perovskite-phase BaTiO3, (001)-oriented film, in-plane lattice constants fixed to those of LaNiO3, space group P4mm by r2SCAN+rVV10 (remark: not checked against measurements) => strain energy relative to the stress-free cell 208.9 meV per formula unit, mean in-plane stress (positive if tensile) -11.1 GPa, imposed biaxial strain (positive if tensile) -4.99 %